compound  symmetry  theory  remark  result
hexagonal ordered Cu₅Al₀.₅In₀.₅  #189  SCAN+rVV10  doubtful  index of refraction at 589 nm 1.045
cubic Zr₂Ru₆C  #225  r²SCAN  doubtful: two programs disagree under PBEsol  index of refraction at 589 nm 3.882; extinction coefficient k at 589 nm 2.646